First-principles data

crystal; system; method; remark; C 1s BE (vs. E_vac of the adsorbate-free surface, one-point calibration to experiment) [eV]
α-cristobalite SiO2(101) surface with 4.9 single silanol groups per nm²; "C atom (in C2H6AlO3; bonded to 3 H and Al) of the adsorbed product of the step O-AlMe2* + O3 → O-AlMe(CH2-OOOH)* (earlier: AlMe3 monomer binds at O-H and loses Me as CH4), at a coverage of 0.61/nm²"; PBEsol ΔSCF on r2SCAN+rVV10 geometries; "its lab check passed, but had no case like this; the product may have lower forms"; 289.45